compound	space group	system	expt.	theory	result
Mg2PBr	P3m1, No. 156	-	-	GW (G₀W₀@PBE)	calculated band gap 2.86 eV
rock salt KBr	-	at 2 GPa	KBr (rock-salt, Fm-3m) at ambient pressure: band gap = 7.5 eV (approximate)	DFT-r2SCAN	calculated smallest direct gap 5.365 eV